Calculated properties

bare W(110) vs. amorphous Si3N4, NH2 and NH densities 4.3 and 4.3 nm⁻², initial uptake of tetraisopropoxohafnium after the inhibitor acetylacetone (enol) (100 Pa; a layer with a one-molecule gap in each cell wherever it stays), 10 Pa precursor partial pressure
functional: transition-state theory on r2SCAN+rVV10 (no better than guessing on published processes)
remark: this method missed its lab check on sticking probabilities; first steps on ideal surfaces, not a film's selectivity; one patch of a glass that a learned potential made; the limits are for a further step that takes 1 s or no time; the slab has a lower form; this approach missed its lab check on selectivity; uptake on W(110) is rough
lower limit of log10 of the uptake-rate ratio W(110)/Si3N4 at 150 °C: -4.5
lower limit of log10 of the uptake-rate ratio W(110)/Si3N4 at 250 °C: -8.0
lower limit of log10 of the uptake-rate ratio W(110)/Si3N4 at 350 °C: -9.8
upper limit of the common logarithm of the uptake rate on W(110) divided by that on Si3N4, 150 °C: 0.0
upper limit of the common logarithm of the uptake rate on W(110) divided by that on Si3N4, 250 °C: 0.0
upper limit of the common logarithm of the uptake rate on W(110) divided by that on Si3N4, 350 °C: 0.4